- a-InGaZnO (In:Ga:Zn = 1:3:2), O atom (bonded to 2 Ga and 1 Zn; 3.83 Å from the defect) at an O vacancy with one H 3.6 Å away (charge -1; as H on metal; the missing O was bonded to 1 Ga and 3 Zn; the metals nearest to the vacant site are Zn at 1.2 Å, Ga at 1.6 Å, Zn at 2.4 Å, Ga at 3.0 Å and Ga at 3.5 Å): HSE06 on r²SCAN geometries (remark: such values missed their lab check; a learned potential made the glass; metals trap two of the electrons, and in HSE06 such forms are almost never as stable as charge +1) ¹⁷O NMR quadrupolar coupling parameter C_Q 5.43 MHz
- amorphous indium zinc oxide with an atomic In:Zn ratio of 1:1, O atom (bonded to 3 In at 2.08 to 2.16 Å), quenched structure 7, no defects: r²SCAN with semicore states (remark: such values missed their lab check; a learned potential made the glass) ¹⁷O NMR quadrupolar coupling parameter C_Q 4.24 MHz
- amorphous In-Ga oxide (In:Ga = 2:1), O atom (of a hydroxyl; neighbours In at 2.22 Å (which has 6 O), In at 2.24 Å (5 O), In at 2.41 Å (4 O); H at 0.989 Å; 0.99 Å from the defect) at interstitial H (charge -1; as a hydroxyl; nearest metals Ga at 2.4 Å, In at 2.5 Å, In at 2.6 Å, In at 2.6 Å and In at 2.9 Å): HSE06 on r²SCAN geometries (remark: such values missed their lab check; a learned potential made the glass; it may ionize in a larger cell; metals trap two of the electrons, and in HSE06 such forms are almost never as stable as charge +1) ¹⁷O NMR quadrupolar coupling parameter C_Q -4.43 MHz, quadrupolar asymmetry parameter ηQ 0.10
- a-InGaZnO (In:Ga:Zn = 2:1:3), O atom (bonded to 1 In, 1 Ga and 1 Zn; 3.70 Å from the defect) at interstitial H (charge -1; as a hydroxyl; nearest metals Zn at 2.5 Å, Zn at 2.6 Å, In at 2.8 Å, Ga at 3.0 Å and In at 3.2 Å): HSE06 on r²SCAN geometries (remark: such values missed their lab check; a learned potential made the glass; it may ionize in a larger cell; metals trap two of the electrons, and in HSE06 such forms are almost never as stable as charge +1; includes a lasting rearrangement of the glass) ¹⁷O NMR quadrupolar coupling parameter C_Q 5.10 MHz
- amorphous indium zinc oxide with an atomic In:Zn ratio of 2:1, O atom (bonded to 3 In and 1 Zn; to 4 In without the defect; 2.92 Å from the defect) at an O vacancy holding two H (charge 0; as two H on metals; the missing O was bonded to 4 In; nearest metals In at 1.9 Å, In at 2.1 Å, In at 2.4 Å, In at 2.6 Å and In at 3.4 Å): LAK on r²SCAN geometries (remark: such values missed their lab check; a learned potential made the glass) ¹⁷O NMR quadrupolar coupling parameter C_Q -2.28 MHz
- a-InGaZnO (In:Ga:Zn = 4:1:1), O atom (bonded to 3 In and 1 Zn at 2.00 to 2.18 Å), quenched structure 5, no defects: r²SCAN with semicore states (remark: such values missed their lab check; a learned potential made the glass) ¹⁷O NMR quadrupolar coupling parameter C_Q 1.60 MHz
- amorphous indium gallium oxide with an atomic In:Ga ratio of 1:5, O atom (bonded to 2 Ga; to 3 Ga without the defect; 2.46 Å from the defect) at an O vacancy holding one H (charge -1; as H on metal; the missing O was bonded to 3 Ga; nearest metals Ga at 1.7 Å, Ga at 1.8 Å, Ga at 2.2 Å, In at 3.2 Å and Ga at 3.4 Å): HSE06 on r²SCAN geometries (remark: such values missed their lab check; a learned potential made the glass; metals trap two of the electrons, and in HSE06 such forms are almost never as stable as charge +1) ¹⁷O NMR quadrupolar coupling parameter C_Q -5.10 MHz
- amorphous gallium zinc oxide with an atomic Ga:Zn ratio of 1:5, O atom (bonded to 3 Ga; 2.82 Å from the defect) at an O vacancy holding one H (charge +1; as H on metal; the missing O was bonded to 2 Ga and 1 Zn; nearest metals Ga at 1.7 Å, Zn at 2.0 Å, Ga at 2.9 Å, Zn at 3.1 Å and Ga at 3.4 Å): r2SCAN (remark: such values missed their lab check; a learned potential made the glass) ¹⁷O NMR quadrupolar coupling parameter C_Q 5.65 MHz, quadrupolar asymmetry parameter ηQ 0.64